Relaxed structures from a DFT study of these cases, among others:
- a bilayer of boron phosphide on MoSSe (Se-Mo-S from the bottom) in AbA Bc stacking; sites lettered from the bottom, anions in capitals, strained to a common lattice
- a bilayer of boron phosphide on MoSSe (Se-Mo-S from the bottom) in AbA Ca stacking; sites lettered from the bottom, anions in capitals, strained to a common lattice
- a bilayer of boron phosphide on MoSSe (Se-Mo-S from the bottom) midway between AbA Bc and AbA Ca stacking; sites lettered from the bottom, anions in capitals, strained to a common lattice
- a bilayer of boron phosphide on MoSSe (Se-Mo-S from the bottom) in AbA Ab stacking; sites lettered from the bottom, anions in capitals, strained to a common lattice
- a bilayer of boron phosphide on MoSSe (Se-Mo-S from the bottom) sliding from AbA Bc to AbA Ca stacking; sites lettered from the bottom, anions in capitals, strained to a common lattice
- a bilayer of boron phosphide on MoSSe (Se-Mo-S from the bottom) with its upper layer shifted 1/6 of the cell's long diagonal from AbA Ab stacking; sites lettered from the bottom, anions in capitals, strained to a common lattice
- a bilayer of boron phosphide on MoSSe (Se-Mo-S from the bottom) with its upper layer shifted 5/12 of the cell's long diagonal from AbA Ab stacking; sites lettered from the bottom, anions in capitals, strained to a common lattice
- a bilayer of boron phosphide on MoSSe (Se-Mo-S from the bottom) with its upper layer shifted 7/12 of the cell's long diagonal from AbA Ab stacking; sites lettered from the bottom, anions in capitals, strained to a common lattice

They can include metastable forms, forms that only their symmetry keeps from distorting, and reference structures, such as a clean host or a free molecule. Many lattices were held, and may come from another functional.

A free-standing sheet (1 Mo, 1 S and 1 Se atoms), relaxed in r2SCAN+rVV10:
3
Lattice="2.7847 -1.6078 0 2.7847 1.6078 0 0 0 18" pbc="T T F"
S 0 0 7.383
Mo 1.856 0 8.916
Se 0 0 10.617

A free-standing sheet (1 B and 1 P atoms), relaxed in r2SCAN+rVV10:
2
Lattice="2.7847 -1.6078 0 2.7847 1.6078 0 0 0 14" pbc="T T F"
P 0 0 7
B 1.856 0 7

A free-standing sheet (1 B, 1 Mo, 1 P, 1 S and 1 Se atoms), relaxed in r2SCAN+rVV10:
5
Lattice="2.7847 -1.6078 0 2.7847 1.6078 0 0 0 21" pbc="T T F"
Se 0 0 7.043
Mo 1.856 0 8.744
S 0 0 10.277
P 0 0 13.957
B 1.856 0 13.956

A free-standing sheet (1 B, 1 Mo, 1 P, 1 S and 1 Se atoms), relaxed in r2SCAN+rVV10 with the layers' lateral shift held:
5
Lattice="2.7847 -1.6078 0 2.7847 1.6078 0 0 0 21" pbc="T T F"
Se 0.001 0 7.105
Mo 1.856 0 8.806
S 5.568 0 10.339
P 0.929 0 13.893
B 2.784 0 13.894

A free-standing sheet (1 B, 1 Mo, 1 P, 1 S and 1 Se atoms), relaxed in r2SCAN+rVV10:
5
Lattice="2.7847 -1.6078 0 2.7847 1.6078 0 0 0 21" pbc="T T F"
Se 0 0 7.221
Mo 1.856 0 8.922
S 0 0 10.455
P 1.856 0 13.814
B 3.713 0 13.817

A free-standing sheet (1 B, 1 Mo, 1 P, 1 S and 1 Se atoms), relaxed in r2SCAN+rVV10 with the layers' lateral shift held:
5
Lattice="2.7847 -1.6078 0 2.7847 1.6078 0 0 0 21" pbc="T T F"
Se 5.568 0 7.189
Mo 1.857 0 8.89
S 0.001 0 10.423
P 2.321 0 13.837
B 4.177 0 13.84

A free-standing sheet (1 B, 1 Mo, 1 P, 1 S and 1 Se atoms), relaxed in r2SCAN+rVV10 with the layers' lateral shift held:
5
Lattice="2.7847 -1.6078 0 2.7847 1.6078 0 0 0 21" pbc="T T F"
Se 5.568 0 7.143
Mo 1.857 0 8.844
S 0.001 0 10.377
P 2.785 0 13.887
B 4.641 0 13.889

A free-standing sheet (1 B, 1 Mo, 1 P, 1 S and 1 Se atoms), relaxed in r2SCAN+rVV10 with the layers' lateral shift held:
5
Lattice="2.7847 -1.6078 0 2.7847 1.6078 0 0 0 21" pbc="T T F"
Se 5.569 0 7.107
Mo 1.857 0 8.808
S 0.001 0 10.341
P 3.249 0 13.918
B 5.105 0 13.92

A free-standing sheet (1 B, 1 Mo, 1 P, 1 S and 1 Se atoms), relaxed in r2SCAN+rVV10:
5
Lattice="2.7847 -1.6078 0 2.7847 1.6078 0 0 0 21" pbc="T T F"
Se 0 0 7.097
Mo 1.856 0 8.799
S 0 0 10.331
B 0 0 13.926
P 3.713 0 13.925

A free-standing sheet (1 B, 1 Mo, 1 P, 1 S and 1 Se atoms), relaxed in r2SCAN+rVV10 with the layers' lateral shift held:
5
Lattice="2.7847 -1.6078 0 2.7847 1.6078 0 0 0 21" pbc="T T F"
Se 0 0 7.079
Mo 1.857 0 8.78
S 0 0 10.312
B 0.929 0 13.933
P 4.641 0 13.933

A free-standing sheet (1 Mo, 1 S and 1 Se atoms), relaxed in rev-vdW-DF2:
3
Lattice="2.7869 -1.609 0 2.7869 1.609 0 0 0 18" pbc="T T F"
S 0 0 7.372
Mo 1.858 0 8.912
Se 0 0 10.628

A free-standing sheet (1 B and 1 P atoms), relaxed in rev-vdW-DF2:
2
Lattice="2.7869 -1.609 0 2.7869 1.609 0 0 0 14" pbc="T T F"
P 0 0 7
B 1.858 0 7

A free-standing sheet (1 B, 1 Mo, 1 P, 1 S and 1 Se atoms), relaxed in rev-vdW-DF2:
5
Lattice="2.7869 -1.609 0 2.7869 1.609 0 0 0 21" pbc="T T F"
Se 0 0 7.077
Mo 1.858 0 8.793
S 0 0 10.334
P 0 0 13.898
B 1.858 0 13.902

A free-standing sheet (1 B, 1 Mo, 1 P, 1 S and 1 Se atoms), relaxed in rev-vdW-DF2 with the layers' lateral shift held:
5
Lattice="2.7869 -1.609 0 2.7869 1.609 0 0 0 21" pbc="T T F"
Se 0.001 0 7.135
Mo 1.857 0 8.851
S 5.573 0 10.393
P 0.93 0 13.84
B 2.786 0 13.845

A free-standing sheet (1 B, 1 Mo, 1 P, 1 S and 1 Se atoms), relaxed in rev-vdW-DF2:
5
Lattice="2.7869 -1.609 0 2.7869 1.609 0 0 0 21" pbc="T T F"
Se 0 0 7.248
Mo 1.858 0 8.964
S 0 0 10.507
P 1.858 0 13.765
B 3.716 0 13.772

A free-standing sheet (1 B, 1 Mo, 1 P, 1 S and 1 Se atoms), relaxed in rev-vdW-DF2 with the layers' lateral shift held:
5
Lattice="2.7869 -1.609 0 2.7869 1.609 0 0 0 21" pbc="T T F"
Se 5.572 0 7.216
Mo 1.858 0 8.932
S 0.001 0 10.475
P 2.322 0 13.789
B 4.18 0 13.794

A free-standing sheet (1 B, 1 Mo, 1 P, 1 S and 1 Se atoms), relaxed in rev-vdW-DF2 with the layers' lateral shift held:
5
Lattice="2.7869 -1.609 0 2.7869 1.609 0 0 0 21" pbc="T T F"
Se 5.572 0 7.167
Mo 1.858 0 8.883
S 0.001 0 10.425
P 2.787 0 13.844
B 4.645 0 13.848

A free-standing sheet (1 B, 1 Mo, 1 P, 1 S and 1 Se atoms), relaxed in rev-vdW-DF2 with the layers' lateral shift held:
5
Lattice="2.7869 -1.609 0 2.7869 1.609 0 0 0 21" pbc="T T F"
Se 5.573 0 7.131
Mo 1.858 0 8.848
S 0.001 0 10.389
P 3.252 0 13.875
B 5.109 0 13.876

A free-standing sheet (1 B, 1 Mo, 1 P, 1 S and 1 Se atoms), relaxed in rev-vdW-DF2:
5
Lattice="2.7869 -1.609 0 2.7869 1.609 0 0 0 21" pbc="T T F"
Se 0 0 7.123
Mo 1.858 0 8.84
S 0 0 10.381
B 0 0 13.88
P 3.716 0 13.88

A free-standing sheet (1 B, 1 Mo, 1 P, 1 S and 1 Se atoms), relaxed in rev-vdW-DF2 with the layers' lateral shift held:
5
Lattice="2.7869 -1.609 0 2.7869 1.609 0 0 0 21" pbc="T T F"
Se 0 0 7.106
Mo 1.858 0 8.822
S 5.573 0 10.363
B 0.93 0 13.888
P 4.644 0 13.885

A free-standing sheet (1 B and 1 P atoms), relaxed in optB86b-vdW:
2
Lattice="2.7867 -1.6089 0 2.7867 1.6089 0 0 0 14" pbc="T T F"
P 0 0 7
B 1.858 0 7

A free-standing sheet (1 B, 1 Mo, 1 P, 1 S and 1 Se atoms), relaxed in optB86b-vdW:
5
Lattice="2.7867 -1.6089 0 2.7867 1.6089 0 0 0 21" pbc="T T F"
Se 0 0 7.075
Mo 1.858 0 8.791
S 0 0 10.332
P 0 0 13.901
B 1.858 0 13.905

A free-standing sheet (1 B, 1 Mo, 1 P, 1 S and 1 Se atoms), relaxed in optB86b-vdW with the layers' lateral shift held:
5
Lattice="2.7867 -1.6089 0 2.7867 1.6089 0 0 0 21" pbc="T T F"
Se 0.001 0 7.133
Mo 1.857 0 8.849
S 5.573 0 10.391
P 0.929 0 13.843
B 2.786 0 13.848

A free-standing sheet (1 B, 1 Mo, 1 P, 1 S and 1 Se atoms), relaxed in optB86b-vdW:
5
Lattice="2.7867 -1.6089 0 2.7867 1.6089 0 0 0 21" pbc="T T F"
Se 0 0 7.246
Mo 1.858 0 8.962
S 0 0 10.505
P 1.858 0 13.768
B 3.716 0 13.774

A free-standing sheet (1 B, 1 Mo, 1 P, 1 S and 1 Se atoms), relaxed in optB86b-vdW with the layers' lateral shift held:
5
Lattice="2.7867 -1.6089 0 2.7867 1.6089 0 0 0 21" pbc="T T F"
Se 5.572 0 7.214
Mo 1.858 0 8.93
S 0.001 0 10.472
P 2.322 0 13.792
B 4.18 0 13.797

A free-standing sheet (1 B, 1 Mo, 1 P, 1 S and 1 Se atoms), relaxed in optB86b-vdW with the layers' lateral shift held:
5
Lattice="2.7867 -1.6089 0 2.7867 1.6089 0 0 0 21" pbc="T T F"
Se 5.572 0 7.165
Mo 1.858 0 8.881
S 0.001 0 10.423
P 2.787 0 13.847
B 4.644 0 13.851

A free-standing sheet (1 B, 1 Mo, 1 P, 1 S and 1 Se atoms), relaxed in optB86b-vdW with the layers' lateral shift held:
5
Lattice="2.7867 -1.6089 0 2.7867 1.6089 0 0 0 21" pbc="T T F"
Se 5.573 0 7.13
Mo 1.858 0 8.846
S 0.001 0 10.387
P 3.251 0 13.878
B 5.109 0 13.878

A free-standing sheet (1 B, 1 Mo, 1 P, 1 S and 1 Se atoms), relaxed in optB86b-vdW:
5
Lattice="2.7867 -1.6089 0 2.7867 1.6089 0 0 0 21" pbc="T T F"
Se 0 0 7.122
Mo 1.858 0 8.838
S 0 0 10.379
B 0 0 13.883
P 3.716 0 13.883

A free-standing sheet (1 B, 1 Mo, 1 P, 1 S and 1 Se atoms), relaxed in optB86b-vdW with the layers' lateral shift held:
5
Lattice="2.7867 -1.6089 0 2.7867 1.6089 0 0 0 21" pbc="T T F"
Se 0 0 7.104
Mo 1.858 0 8.82
S 5.573 0 10.361
B 0.93 0 13.891
P 4.644 0 13.888

A free-standing sheet (1 B, 1 Mo, 1 P, 1 S and 1 Se atoms), relaxed in LDA:
5
Lattice="2.7552 -1.5907 0 2.7552 1.5907 0 0 0 21" pbc="T T F"
Se 0 0 7.13
Mo 1.837 0 8.827
S 0 0 10.35
P 0 0 13.823
B 1.837 0 13.836

A free-standing sheet (1 B, 1 Mo, 1 P, 1 S and 1 Se atoms), relaxed in LDA with the layers' lateral shift held:
5
Lattice="2.7552 -1.5907 0 2.7552 1.5907 0 0 0 21" pbc="T T F"
Se 0.001 0 7.186
Mo 1.836 0 8.882
S 0 0 10.407
P 0.919 0 13.769
B 2.755 0 13.781

A free-standing sheet (1 B, 1 Mo, 1 P, 1 S and 1 Se atoms), relaxed in LDA:
5
Lattice="2.7552 -1.5907 0 2.7552 1.5907 0 0 0 21" pbc="T T F"
Se 0 0 7.304
Mo 1.837 0 9
S 0 0 10.526
P 1.837 0 13.685
B 3.674 0 13.696

A free-standing sheet (1 B, 1 Mo, 1 P, 1 S and 1 Se atoms), relaxed in LDA with the layers' lateral shift held:
5
Lattice="2.7552 -1.5907 0 2.7552 1.5907 0 0 0 21" pbc="T T F"
Se 5.509 0 7.269
Mo 1.837 0 8.966
S 0.001 0 10.491
P 2.296 0 13.713
B 4.133 0 13.724

A free-standing sheet (1 B, 1 Mo, 1 P, 1 S and 1 Se atoms), relaxed in LDA with the layers' lateral shift held:
5
Lattice="2.7552 -1.5907 0 2.7552 1.5907 0 0 0 21" pbc="T T F"
Se 5.509 0 7.212
Mo 1.837 0 8.908
S 0.001 0 10.433
P 2.755 0 13.784
B 4.592 0 13.791

A free-standing sheet (1 B, 1 Mo, 1 P, 1 S and 1 Se atoms), relaxed in LDA with the layers' lateral shift held:
5
Lattice="2.7552 -1.5907 0 2.7552 1.5907 0 0 0 21" pbc="T T F"
Se 5.51 0 7.166
Mo 1.837 0 8.863
S 0.001 0 10.387
P 3.215 0 13.831
B 5.051 0 13.834

A free-standing sheet (1 B, 1 Mo, 1 P, 1 S and 1 Se atoms), relaxed in LDA:
5
Lattice="2.7552 -1.5907 0 2.7552 1.5907 0 0 0 21" pbc="T T F"
Se 0 0 7.155
Mo 1.837 0 8.852
S 0 0 10.375
B 0 0 13.843
P 3.674 0 13.841

A free-standing sheet (1 B, 1 Mo, 1 P, 1 S and 1 Se atoms), relaxed in LDA with the layers' lateral shift held:
5
Lattice="2.7552 -1.5907 0 2.7552 1.5907 0 0 0 21" pbc="T T F"
Se 0.001 0 7.149
Mo 1.837 0 8.845
S 5.509 0 10.369
B 0.919 0 13.835
P 4.592 0 13.826

A free-standing sheet (1 B, 1 Mo, 1 P, 1 S and 1 Se atoms), relaxed in r2SCAN+rVV10 with the layers' lateral shift held:
5
Lattice="2.7847 -1.6078 0 2.7847 1.6078 0 0 0 21" pbc="T T F"
Se 2.784 1.607 7.115
Mo 1.857 0 8.816
S 0.001 0 10.349
P 2.785 0.401 13.89
B 4.641 0.402 13.891
